Simulation summary

HoAl3 (Pm-3m) by r²SCAN => bulk modulus B0 85 GPa
BaCuSn2 (Cmcm, no. 63) by r2SCAN+rVV10 => bulk modulus B0 54 GPa
Ba2YF7 (C2/c, no. 15) by r²SCAN => bulk modulus B0 82 GPa
SbAsSe3 (P21/c) by r2SCAN+rVV10 => bulk modulus B0 20 GPa
Pa2Pt (Fmmm) by r²SCAN => bulk modulus B0 142 GPa
Y6AlSi2 (P-62m, no. 189) by r²SCAN => bulk modulus B0 64 GPa
Ir2Si (Pnma, no. 62) by r²SCAN => bulk modulus B0 303 GPa
Pa2Co2Al (P4/mbm) by r²SCAN => bulk modulus B0 143 GPa
MnAl12 (Im-3, no. 204) by r²SCAN => bulk modulus B0 82 GPa
HgPdP2O7 (C2/c, no. 15) by r2SCAN+rVV10 => bulk modulus B0 47 GPa
fcc Au by r²SCAN => bulk modulus B0 154 GPa [experimental value: bulk modulus 171 GPa (fcc, 298 K, from elastic constants)]
Hf2NiAs (P21/m) by r2SCAN+rVV10 => bulk modulus B0 167 GPa
Hf2CO (R-3m) by r²SCAN => bulk modulus B0 221 GPa
ordered Ga0.5Al1.5O3 (R3, no. 146) by r2SCAN+U => bulk modulus B0 251 GPa
Pd2Ge (Pnma, no. 62) by r²SCAN => bulk modulus B0 163 GPa
ordered SrHf0.75Ti0.25O3 (P-1, no. 2) by r²SCAN => bulk modulus B0 170 GPa